Calculated properties

## SnSi3C4 in P-43m, -1% uniaxial strain along [111]
DFT-PBEsol results
lowest optical phonon at the zone centre (negative if imaginary): 217.3 cm⁻¹

## Nb2NPO in P2/m, #10
PET-OMAD-S (machine-learned potential) results
lowest optical phonon at the zone centre (negative if imaginary): -60.23 cm⁻¹

## NbP (niobium phosphide) in I4_1md, #109, +1.6% (001) biaxial strain
DFT (r2SCAN) results
lowest optical phonon at the zone centre (negative if imaginary): 173.1 cm⁻¹

## FeCoNi in P3m1
MACE-MPA-0 (machine-learned potential) results
lowest optical phonon at the zone centre (negative if imaginary): 94.50 cm⁻¹